{"compound": "SiGeN2", "space_group": "Pmn21", "method": "r²SCAN", "mean bond length at the Ge site for 3-fold coordination [Å]": 1.862}